Formula	Symmetry	Method	CIELAB lightness	a*	CIELAB b*	CIELAB chroma C*
orthorhombic SrCaAg4	Imm2, No. 44	DFT (r2SCAN)	87	-3	2	4
cubic Sr2FeGeO6	Fm-3m, No. 225	r2SCAN+U	40	10	-15	18
orthorhombic NiBi2	Pnma, No. 62	r2SCAN+rVV10	82	1	2	2
orthorhombic Sc3Ga5	Cmcm, No. 63	DFT (r2SCAN)	78	-1	2	2
monoclinic HgAs2	C2/m, No. 12	r2SCAN+rVV10	76	0.00	-2	2
monoclinic La3Pt4Zn2	C2/m, No. 12	DFT (r2SCAN)	72	5	0.00	5
CsCl-type HfOs	-	DFT (r2SCAN)	77	-1	-5	5
orthorhombic V13Rh3	Amm2, No. 38	DFT (r2SCAN)	82	1	3	3
monoclinic Zr3CoZn	C2/m, No. 12	DFT (r2SCAN)	81	1	7	7
orthorhombic Ca2Zn5Si	Cmcm, No. 63	DFT (r2SCAN)	81	-3	2	4
orthorhombic LiCaGe2	Pnma, No. 62	DFT (r2SCAN)	68	-4	-6	7
hexagonal TiZnAl	P-6m2, No. 187	DFT (r2SCAN)	71	4	3	5
La3Pd2Ag9	Immm	DFT (r2SCAN)	76	4	4	6
cubic HfRhPdAl	F-43m, No. 216	DFT (r2SCAN)	66	4	-1	4
triclinic Hg2HfCl5	P-1, No. 2	r2SCAN+rVV10	42	1	-3	4
trigonal Sr3Mn2MoO9	P-3m1, No. 164	r2SCAN+U	48	8	1	8
orthorhombic PdPt6Sb2	Immm, No. 71	DFT (r2SCAN)	78	4	3	5
tetragonal ScGeSe	P4/nmm, No. 129	DFT (r2SCAN)	71	10	1	10
Sr2Zn3Ga	Cm	DFT (r2SCAN)	83	-3	7	8
tetragonal Ca2Ni6As5	I4/mmm, No. 139	DFT (r2SCAN)	74	-1	5	5
rhombohedral BaSr3Pd8	R3m, No. 160	DFT (r2SCAN)	80	-7	12	14
tetragonal Nb2CuZn	P4/mmm, No. 123	DFT (r2SCAN)	77	-2	-3	3
hexagonal ScZn4Ga	P6/mmm, No. 191	DFT (r2SCAN)	83	1	1	1
Fr4Pa3O10	I4/mmm	DFT (r2SCAN)	37	1	-5	5